Li6Ir2O7 in P-1, 193Ir Mössbauer spectrum by r²SCAN => chemical isomer shift of Ir relative to iridium metal -0.95 mm/s
IrRuNb₁₄ in #65, 193Ir Mössbauer spectroscopy by r²SCAN => chemical isomer shift of Ir relative to iridium metal 1.49 mm/s
Ag₅IrLa₆ in #65, 193Ir Mössbauer spectroscopy by r²SCAN => chemical isomer shift of Ir relative to iridium metal 2.35 mm/s
PtIrFeV in #47, 193Ir Mössbauer spectroscopy by r²SCAN => chemical isomer shift of Ir relative to iridium metal 0.62 mm/s
Ca3IrN3 in P63/m, 193Ir Mössbauer spectrum by r²SCAN => chemical isomer shift of Ir relative to iridium metal 1.79 mm/s
Ce2IrPdGe4 in Amm2, 193Ir Mössbauer spectrum by r²SCAN => chemical isomer shift of Ir relative to iridium metal 0.32 mm/s
CuIrRhTi in #216, 193Ir Mössbauer spectroscopy by r²SCAN => chemical isomer shift of Ir relative to iridium metal 0.53 mm/s, quadrupole splitting (QS) at the Ir site 0.00 mm/s
Ac2BiIrO8 in P-1, 193Ir Mössbauer spectrum by r²SCAN => chemical isomer shift of Ir relative to iridium metal 0.32 mm/s
Ga₅Ir in #140, 193Ir Mössbauer spectroscopy by r²SCAN => chemical isomer shift of Ir relative to iridium metal -0.36 mm/s
IrEuGe₂ in #63, 193Ir Mössbauer spectroscopy by r²SCAN => chemical isomer shift of Ir relative to iridium metal 0.63 mm/s
Pd₃IrBa₈ in #21, 193Ir Mössbauer spectroscopy by r²SCAN => chemical isomer shift of Ir relative to iridium metal 3.14 mm/s
AlIrFe₂ in #216, 193Ir Mössbauer spectroscopy by r²SCAN => chemical isomer shift of Ir relative to iridium metal 0.53 mm/s, quadrupole splitting (QS) at the Ir site 0.00 mm/s
IrRuCaGe₂ in #119, 193Ir Mössbauer spectroscopy by r²SCAN => chemical isomer shift of Ir relative to iridium metal -0.54 mm/s
Hf4Ir2In5 in P2/m, 193Ir Mössbauer spectrum by r²SCAN => chemical isomer shift of Ir relative to iridium metal 1.42 mm/s
NiRh4Ir4 in I4/mmm, 193Ir Mössbauer spectrum by r²SCAN => chemical isomer shift of Ir relative to iridium metal 0.57 mm/s
In₄IrEu in #63, 193Ir Mössbauer spectroscopy by r²SCAN => chemical isomer shift of Ir relative to iridium metal -0.08 mm/s
La6RuIr in R-3, 193Ir Mössbauer spectrum by r²SCAN => chemical isomer shift of Ir relative to iridium metal 3.86 mm/s
PdIr₂Fe₃ in #123, 193Ir Mössbauer spectroscopy by r²SCAN => chemical isomer shift of Ir relative to iridium metal 0.59 mm/s
Ir₂Sr₃As₄ in #12, 193Ir Mössbauer spectroscopy by r²SCAN => chemical isomer shift of Ir relative to iridium metal -0.42 mm/s
Ir₂La₄S in #12, 193Ir Mössbauer spectroscopy by r²SCAN => chemical isomer shift of Ir relative to iridium metal 3.57 mm/s
Ta3V3Ir2 in R32, 193Ir Mössbauer spectrum by r²SCAN => chemical isomer shift of Ir relative to iridium metal 1.87 mm/s
IrCoScB₂ in #119, 193Ir Mössbauer spectroscopy by r²SCAN => chemical isomer shift of Ir relative to iridium metal 1.27 mm/s
Ga₄IrNi₃ in #139, 193Ir Mössbauer spectroscopy by r²SCAN => chemical isomer shift of Ir relative to iridium metal -0.60 mm/s
Zr4IrCu in Cmmm, 193Ir Mössbauer spectrum by r²SCAN => chemical isomer shift of Ir relative to iridium metal 2.17 mm/s
Ca2Ir2Ge2C in C2/m, 193Ir Mössbauer spectrum by r²SCAN => chemical isomer shift of Ir relative to iridium metal 0.64 mm/s
Pd₁₂IrFe₃ in #123, 193Ir Mössbauer spectroscopy by r²SCAN => chemical isomer shift of Ir relative to iridium metal -0.16 mm/s
Al₈IrZr₂ in #123, 193Ir Mössbauer spectroscopy by r²SCAN => chemical isomer shift of Ir relative to iridium metal 0.75 mm/s
AgPt₂Ir in #166, 193Ir Mössbauer spectroscopy by r²SCAN => chemical isomer shift of Ir relative to iridium metal -0.44 mm/s
IrZrMg in #62, 193Ir Mössbauer spectroscopy by r²SCAN => chemical isomer shift of Ir relative to iridium metal 1.87 mm/s
IrKH₂Cl₈ in #2, 193Ir Mössbauer spectroscopy by r2SCAN+rVV10 => chemical isomer shift of Ir relative to iridium metal -0.37 mm/s
Ga₂PdIrBa in #129, 193Ir Mössbauer spectroscopy by r²SCAN => chemical isomer shift of Ir relative to iridium metal 0.86 mm/s
La5Ir2Ag in I4/mcm, 193Ir Mössbauer spectrum by r²SCAN => chemical isomer shift of Ir relative to iridium metal 2.65 mm/s